Pb5Se4Te (space group C2/m, #12), under uniaxial strain of -0.75% in the [001] direction; DFT-LDA (remark: doubtful: the gap is so narrow that the bands may be crossed or inverted); calculated band gap: 0.09 eV
Ga4BP4Sb (space group R3m, #160); rev-vdW-DF2 (remark: doubtful: it includes the strain energy of another functional's geometry); heat of formation: -0.09 eV per atom
A15 Mo3Ir; r2SCAN+rVV10; mean density of states in a window of roughly ±0.4 eV centred on EF: 1.071 states/eV per atom
LaY2Cd (space group Pmm2, #25); r2SCAN meta-GGA; heat of formation: -0.11 eV per atom